Ga4NP2As [Pmm2, no. 25], neutral P antisite on the N site, 32-atom simulation cell, with respect to the elemental phases; mBEEF (remark: doubtful: it includes the strain energy of another functional's geometry); formation energy -1.09 eV
SrMg2Rh [R3m, no. 160], neutral Mg antisite on the Rh site, 32-atom simulation cell, with respect to the elemental phases; PET-OMAD-S (machine-learned potential); formation energy 1.44 eV
Y2CSe [P6_3/mmc, no. 194], neutral Y vacancy defect, 32-atom simulation cell, with respect to the elemental phases; PET-OMat-S (machine-learned potential); formation energy 6.35 eV
Nb7Au [P4/mmm], neutral Au vacancy, 32-atom cell, Au-rich; DFT (r2SCAN); formation energy 3.07 eV
Hg7Se2Te5 [Cm], neutral Se vacancy (site 1 of 2), 42-atom cell, from the pure elements; DFT (LDA) (remark: doubtful: it includes the strain energy of another functional's geometry); formation energy 2.97 eV
Sc3FeIn3Ge2 [P31m], neutral In-on-Sc antisite, 27-atom cell, from the pure elements; PET-OMAD-S (machine-learned potential); formation energy 2.26 eV
Sr2CaPbSe4 [P2/m], neutral Sr vacancy (site 2 of 2), 32-atom cell, from the pure elements; r²SCAN+SOC; formation energy 6.89 eV
CaMg8Al4 [C2/m, no. 12], neutral native Ca interstitial, 26-atom simulation cell, with respect to the elemental phases; SevenNet-l3i5 (machine-learned potential); formation energy 1.16 eV
Sc2HfIn3 [P4/mmm, no. 123], neutral In vacancy defect (next to 4 In and 8 Sc), 24-atom simulation cell, with respect to the elemental phases; hybrid DFT (HSE06) (remark: doubtful: it includes the strain energy of another functional's geometry); formation energy 2.28 eV
Cu6Zn6In [C2/m, no. 12], neutral In antisite on the Cu site (site 2 of 2), 26-atom simulation cell, with respect to the elemental phases; r²SCAN+SOC (remark: doubtful: it includes the strain energy of another functional's geometry); formation energy 1.32 eV
TiVO4 [Pnc2], neutral V vacancy, 24-atom cell, from the pure elements; DFT (LDA) (remark: doubtful: it includes the strain energy of another functional's geometry); formation energy 7.08 eV
Sr4ScTi3O12 [Im-3m], neutral Sc-on-Ti antisite, 40-atom cell, from the pure elements; DFT (r2SCAN); formation energy 2.46 eV
SrCoSi [P4/nmm, no. 129], neutral Sr vacancy defect, 24-atom simulation cell, with respect to the elemental phases; r²SCAN-L (remark: doubtful: it includes the strain energy of another functional's geometry); formation energy 2.32 eV
Ba5Pd2Bi [Fmmm], neutral Ba vacancy (14-fold site), 32-atom cell, from the pure elements; hybrid DFT (HSE06) (remark: doubtful: it includes the strain energy of another functional's geometry); formation energy 0.10 eV
KCuS [P6_3/mmc, no. 194], neutral S antisite on the Cu site, 24-atom simulation cell, with respect to the elemental phases; hybrid DFT (HSE06) (remark: doubtful: it includes the strain energy of another functional's geometry); formation energy 1.85 eV
ordered InP0.75As0.25 [Pmm2, no. 25], neutral In vacancy defect (next to 4 P), 32-atom simulation cell, with respect to the elemental phases; DFT-PBEsol; formation energy 4.27 eV